Task: estimate the GGA-PBEsol result for CaZn3W4O16 (P2) (remark: doubtful: two programs disagree under PBEsol).
Answer: m_e* 2.05 m_e

Q: What does sX-LDA give for YSeI (Pmmn)?
A: The theoretical minimum direct band gap is 2.661 eV.

Q: What does PET-MAD-S 1.6 (machine-learned potential) give for HfVSn (I4/mmm) (remark: without LO-TO splitting)?
A: The top zone-centre optical mode is 274 1/cm.

Q: What does PET-OMat-S+D3(BJ) (machine-learned potential) give for rubidium hydrosulfide (RbHS) (Cmcm) (4.5 GPa)?
A: The cell volume per atom is 19.5 A^3/atom.

Q: What does SevenNet-0 (machine-learned potential) give for ZnNi2Sb (Fm-3m)?
A: The cell volume per atom is 14.3 A^3/atom.

Q: What does PET-OMAD-S (machine-learned potential) give for MgVN2 (R-3m) (remark: without LO-TO splitting)?
A: The top zone-centre optical mode is 729 1/cm.

Task: estimate the GGA-PBEsol result for Ti5S4 (I4/m).
Answer: DOS within ~0.4 eV of E_F 0.731 states/eV per atom, G_H 55.38 GPa, polycrystalline Young's modulus (Hill) 141.3 GPa, single-crystal elastic constant C11 155.9 GPa, single-crystal elastic constant C12 97.47 GPa and single-crystal elastic constant C13 57.93 GPa

Task: estimate the RPA@PBEsol result for VMnGa2 (F-43m) (remark: doubtful: it includes the strain energy of another functional's geometry).
Answer: formation energy per atom -0.05 eV per atom